DFT results

Formula & Case & Method & Remark & Quadrupole coupling C_Q of ¹⁷O [MHz] \\
\hline
amorphous In-Ga-Zn oxide (In:Ga:Zn = 1:2:1) & O atom (bonded to 3 Ga at 1.88 to 1.98 Å), defect-free, quenched sample 1 & r2SCAN with semicore states & such values missed their lab check; a learned potential made the glass & 5.01 \\